DFT results

According to HSE06 ΔSCF on r2SCAN+rVV10 geometries, a surface Si atom (bonded to 3 N, and to Cl of the adsorbate; 0.3 Å below the adsorbate-free surface's top heavy atom) beside intact adsorbed SiMe3Cl on clean (0001) surface of β-Si$_3$N$_4$ (adsorbed at an areal density of 0.67/nm²) (remark: its lab check passed, but had no case like this; the surface is metastable, as it has a lower form; at best metastable, as a reacted form is lower) has a Si 2p3/2 binding energy (referenced to the vacuum level of the adsorbate-free surface, calibrated to one measured line) of 107.30 eV and a XPS chemical shift of Si 2p3/2 from the substrate component of 0.49 eV.
According to HSE06 ΔSCF on r2SCAN+rVV10 geometries, a surface Si atom (bonded to 3 Si, and to C of the adsorbate; 0.4 Å below the adsorbate-free surface's top heavy atom; one of 2 alike) beside intact adsorbed CF2 on unpassivated silicon (100) in the p(2×2) tilted-dimer structure (adsorbed at an areal density of 0.85/nm²) has a Si 2p3/2 binding energy (referenced to the vacuum level of the adsorbate-free surface, calibrated to one measured line) of 104.14 eV and a XPS chemical shift of Si 2p3/2 from the substrate component of -0.15 eV.
At the PBEsol ΔSCF on r2SCAN+rVV10 geometries level, a surface Si atom (bonded to 2 Co and 2 Si, and to C of the adsorbate; level with the adsorbate-free surface's top heavy atom; one of 2 alike) beside intact adsorbed CF on CoSi$_2$(111) without adsorbates, its outer trilayer consisting of one Co plane between two Si planes (adsorbed at an areal density of 0.91/nm²) (remark: its lab check passed, but had no case like this; at best metastable, as a reacted form is lower; a bond of the surface opens) shows a Si 2p3/2 core-electron binding energy (CEBE) from E$_F$ on a scale anchored to one measured line of 99.23 eV and a XPS chemical shift of Si 2p3/2 from the substrate component of -0.35 eV.
According to HSE06 ΔSCF on r2SCAN+rVV10 geometries, a Si atom (in a molecule with no bond to the surface; bonded to 3 O and C) of intact adsorbed Si(nPr)(OMe)3 on amorphous SiO2 with 4.1 OH per nm² (coverage 0.69 per nm²) (remark: its lab check passed, but had no case like this; one small patch, and a learned potential made the glass; the surface is metastable, as it has a lower form) has a Si 2p3/2 binding energy (referenced to the vacuum level of the adsorbate-free surface, calibrated to one measured line) of 107.50 eV and a XPS chemical shift of Si 2p3/2 from the substrate component of -1.42 eV.
At the r2SCAN ΔSCF on r2SCAN+rVV10 geometries level, a surface Si atom (bonded to H, 2 Si and 4 Ti; level with the adsorbate-free surface's top heavy atom) beside reacted SiHMe3 (split into C3H9Si (on Si and Ti) and H (on Si and Ti)) on bare C54-TiSi2(001) (coverage 0.64 per nm²) (remark: its lab check passed, but had no case like this; the thin slab distorts; the surface is metastable, as it has a lower form; other products may be lower) shows a Si 2p3/2 core-electron binding energy (CEBE) from E$_F$ on a scale anchored to one measured line of 99.47 eV, a XPS chemical shift of Si 2p3/2 from the substrate component of 0.50 eV, a Si 2p3/2 core-level shift excluding final-state screening, relative to the same line of the substrate of 0.59 eV and a final-state contribution to the Si 2p3/2 core-level shift relative to the substrate peak of -0.09 eV.
According to PBEsol ΔSCF on r2SCAN+rVV10 geometries, a surface Si atom (bonded to H, 4 Ni and Si; 0.1 Å above the adsorbate-free surface's top heavy atom) beside reacted trisilylamine (split into H7NSi3 (on Ni and Si), H (on Si) and H (on Ni)) on clean NiSi(010) (Pnma setting, b the shortest axis) (adsorbed at an areal density of 0.89/nm²) (remark: its lab check passed, but had no case like this; the thin slab distorts; the surface is metastable, as it has a lower form; other products may be lower) has a Si 2p3/2 core-electron binding energy (CEBE) from E$_F$ on a scale anchored to one measured line of 99.40 eV and a XPS chemical shift of Si 2p3/2 from the substrate component of -0.37 eV.